Calculated properties

| crystal | space group | case | functional | result |
|---|---|---|---|---|
| monoclinic hafnium oxide | No. 14 | pair made of a zirconium substitutional on hafnium and a sulfur substitutional on oxygen, 0 charge state, on the oxygen site with 3 hafnium neighbors between 2.04 and 2.14 Å | r2SCAN meta-GGA | Bader charge on a single O atom at 3.9 Å from the defect centre, the lower of 2 distinct values there -1.35 e; partial charge q from Bader analysis of one O atom 3.9 Å away from the defect center, the higher in signed value of 2 types there -1.29 e; Bader atomic charge at a single Hf site (distance to defect centre: 4.1 Å) 2.64 e; Bader atomic charge at a single O site (distance to defect centre: 4.6 Å) -1.34 e; Bader atomic charge at a single O site (distance to defect centre: 4.9 Å) -1.33 e |
| bare TiO2 anatase (101) surface | - | O atom (bonded to H and C, and to Ti of the surface) of intact adsorbed EtOH, surface concentration Γ = 0.86 nm⁻² | r2SCAN on r2SCAN+rVV10 geometries | O Bader charge (ground state) -1.21 e; Bader charge on O in the core-hole state, including the charge of the hole -0.75 e; screening electrons gained by the adsorbate with the core hole (Bader count, which overstates charge transfer) 0.15 |